P63/mmc C(0001) on Fd-3m Ge(100) / r2SCAN+rVV10 with HSE06 band edges (remark: this method failed a lab check: a barrier's change between two metals on one substrate) / n-type Schottky barrier height: 0.781 eV / p-type Schottky barrier height: -0.110 eV
cubic Au(100) deposited on orthorhombic KCuO2(010) / r2SCAN+rVV10 / minimum interfacial distance: 3.26 angstrom / dipole-induced potential shift at the interface: 2.19 eV
cubic LiZnP(110) on top of tetragonal CuInSe2(110) / r2SCAN+rVV10 with HSE06 band edges / valence-band edge of LiZnP above that of CuInSe2: 0.235 eV / conduction-band edge of LiZnP above that of CuInSe2: 1.35 eV
cubic SnF3(111) deposited on rhombohedral Ba3Nb2O8(0001) / r2SCAN+rVV10 / separation work: 1.30 J/m² / minimum interfacial distance: 2.14 angstrom / dipole-induced potential shift at the interface: 2.73 eV